DFT results

* InMgCa2O [P4/mmm, No. 123]: HSE (remark: doubtful: it includes the strain energy of another functional's geometry) mixing energy relative to Ca3InO and Mg3InO in the Pm-3m structure -15.73 meV atom⁻¹